Crystal & Case & Method & Remark & Result \\
\hline
a free-standing (001) film of 6 cation layers cut from monoclinic (P21/c) Hf0.5Zr0.5O2 & Hf and Zr in alternate planes, 2×1 cell, bare, doped with 1 Ba for Hf and 1 O vacancy per 53 Å² cell, dopants in the second cation layer at the face with the lower vacuum level before doping & one-shot HSE06 on r²SCAN+rVV10 orbitals and geometries & not checked against measurements; the k-mesh can miss a band edge & ionisation energy (face with the higher vacuum level before doping) 8.85 eV; ionisation energy (face with the lower vacuum level before doping) 8.03 eV; electron affinity (face with the higher vacuum level before doping) 3.39 eV; electron affinity (face with the lower vacuum level before doping) 2.56 eV; calculated band gap (counting any surface states) 5.5 eV \\
slab model of the tetragonal Hf$_{0.5}$Zr$_{0.5}$O$_2$ (100) surface (P42/nmc, free-standing, 8 cation layers) & 3 HF adsorbed on each side of the slab per 37 Å² cell, Hf and Zr on alternating planes, indexed to a 3.6 × 3.6 × 5.2 Å bulk cell & r²SCAN+rVV10 & not checked against measurements; it may have no barrier to the lower form; sensitive to the arrangement of H; only metastable; the k-mesh can miss a band edge & ionisation energy (face with the higher vacuum level) 7.77 eV; ionisation energy (face with the lower vacuum level) 7.26 eV; electron affinity (face with the higher vacuum level) 3.39 eV; electron affinity (face with the lower vacuum level) 2.88 eV; calculated band gap (counting any surface states) 4.4 eV \\
free-standing SnO$_2$(101) thin film (rutile, P42/mnm, 2 cation layers) & no adsorbates & r²SCAN+rVV10 & not checked against measurements; the k-mesh can miss a band edge & ionisation energy (mean of both faces) 7.62 eV; electron affinity (mean of both faces) 6.15 eV; calculated band gap (counting any surface states) 1.5 eV \\
free-standing SnO$_2$(110) thin film (rutile, P42/mnm, 6 cation layers) & 2×1 cell, bare, 2 Ga on Sn sites and 1 O vacancy per 43 Å² cell, dopants in the outermost cation layer & one-shot HSE06 on r²SCAN+rVV10 orbitals and geometries & not checked against measurements; the k-mesh can miss a band edge & ionisation energy (face near the dopants) 8.72 eV; ionisation energy (far face) 8.63 eV; electron affinity (face near the dopants) 6.31 eV; electron affinity (far face) 6.22 eV; calculated band gap (counting any surface states) 2.4 eV \\
free-standing fluorite-type CeO$_2$ (Fm-3m) nanosheet with (100) faces and 6 cation layers & each face losing 1 O per 29 Å² and gaining 2 Cl for every O lost & HSE06 on r²SCAN+rVV10 geometries & not checked against measurements; the k-mesh can miss a band edge & ionisation energy (mean of both faces) 8.79 eV; electron affinity (mean of both faces) 6.30 eV; calculated band gap (counting any surface states) 2.5 eV \\
isolated slab with 6 metal-atom layers built from bulk P21/c ZrO$_2$ in the (001) orientation & 2×1 cell, bare, 2 Sc on Zr sites and 1 O vacancy per 54 Å² cell, dopants in the outermost cation layer & one-shot HSE06 on r²SCAN+rVV10 orbitals and geometries & not checked against measurements; the k-mesh can miss a band edge & ionisation energy (face near the dopants) 8.12 eV; ionisation energy (far face) 8.85 eV; electron affinity (face near the dopants) 2.66 eV; electron affinity (far face) 3.40 eV; calculated band gap (counting any surface states) 5.5 eV \\
a free-standing (001) film of 6 cation layers cut from α-PbO2-type (Pbcn) TiO2 & indexed on a 4.5 × 5.5 × 4.9 Å cell, 2×1 cell, with 3 H2O taken up on each face per 50 Å² cell & one-shot HSE06 on r²SCAN+rVV10 orbitals and geometries & this method missed its lab check; sensitive to the arrangement of H; the k-mesh can miss a band edge & ionisation energy (from the bulk band edge, mean of both faces) 7.25 eV \\
a free-standing (0001) film of 4 cation layers cut from hexagonal (P-3m1) La2O3 & indexed on a 3.9 × 3.9 × 6.1 Å cell, 2×2 cell, with 1 × (O replaced by 2 F) on each face per 53 Å² cell & one-shot HSE06 on r²SCAN+rVV10 orbitals and geometries & this method missed its lab check; it may have no barrier to the lower form; only metastable; the k-mesh can miss a band edge & ionisation energy (from the bulk band edge, face with the higher vacuum level) 6.47 eV; ionisation energy (from the bulk band edge, face with the lower vacuum level) 6.40 eV \\